Calculated properties

| compound | symmetry | system | theory | remark | suppression of the phonon thermal conductivity at 300 K [%] | 300 K thermal resistivity rise due to defects [m K/kW] |
|---|---|---|---|---|---|---|
| cubic aluminum phosphide | - | interstitial Ni (Niᵢ), charge q = 0, n_def = 1×10²⁰ cm⁻³ | r2SCAN + T-matrix and Boltzmann transport | this method missed its lab check; rough, as an atom is too loosely held to be harmonic | 40 | 6.4 |
| rutile SnO2 | P42/mnm | interstitial Li, charge +1, no free-carrier scattering, 1e20 defects/cm³, averaged over directions | r2SCAN + T-matrix and Boltzmann transport | this method missed its lab check on dopants that give free carriers; the defect's scattering is probably a little low | 15 | 3.8 |
| α-gallium(III) oxide | - | N-on-O substitution (NO), charge state +5, off-site N (interstitial–vacancy-like), free-carrier scattering neglected, defect concentration 1×10²⁰ cm⁻³, directionally averaged | PBEsol (partly with r2SCAN force constants) + T-matrix and Boltzmann transport | the same calculation in r2SCAN missed its lab check on dopants that give free carriers; the defect's scattering is probably a little low | 36 | 37 |
| 4H-SiC | P63mc | interstitial Pt, 4H polytype, neutral, 1e20 defects/cm³, averaged over directions | PBEsol (partly with r2SCAN force constants) + T-matrix and Boltzmann transport | the same calculation in r2SCAN missed its lab check; from a small supercell, whose images affect the defect strongly | 79 | 8.6 |
| wurtzite ZnO | P63mc | interstitial C, charge +1, 1 unpaired electron, no free-carrier scattering, 1e20 defects/cm³, averaged over directions | HSE06 (partly with r2SCAN force constants) + T-matrix and Boltzmann transport | the same calculation in r2SCAN missed its lab check on dopants that give free carriers; the defect's scattering is probably a little low; leaves out scattering by the defect's spin or reorientation; from a small supercell, whose images affect the defect strongly; rough, as an atom is too loosely held to be harmonic | 35 | 10 |
| diamond (carbon) | - | substitutional Bi atom (BiC), uncharged, spin moment 1 μ_B per defect, 1e20 defects per cm³ | PBEsol (partly with r2SCAN force constants) + T-matrix and Boltzmann transport | the same calculation in r2SCAN missed its lab check; leaves out scattering by the defect's spin or reorientation; from a small supercell, whose images affect the defect strongly | 84 | 2.2 |
| ZnInGaO₄ (indium gallium zinc oxide) | R3m, no. 160 | interstitial B (Bᵢ), modeled as ordered, 1 x 10^20 defects per cm^3 of charge +3, ignoring phonon scattering by free carriers, mean over all directions | PBEsol (partly with r2SCAN force constants) + T-matrix and Boltzmann transport | the same calculation in r2SCAN missed its lab check on dopants that give free carriers; the defect's scattering is probably a little low; the real, disordered material conducts heat much less well; probably a little high, from the phonon mesh | 44 | 34 |
| diamond-cubic germanium | - | substitutional Cr atom (CrGe), defect conc. 1E20/cm³, zero charge, 2 unpaired e⁻ | r2SCAN + T-matrix and Boltzmann transport | this method missed its lab check; leaves out scattering by the defect's spin or reorientation | 37 | 9.7 |
| wurtzite GaN | P63mc | W on Ga's site, charge +1, 2 unpaired electrons, no free-carrier scattering, 1e20 defects/cm³, averaged over directions | HSE06 (partly with r2SCAN force constants) + T-matrix and Boltzmann transport | the same calculation in r2SCAN missed its lab check on dopants that give free carriers; the defect's scattering is probably a little low; leaves out scattering by the defect's spin or reorientation; from a small supercell, whose images affect the defect strongly | 60 | 6.2 |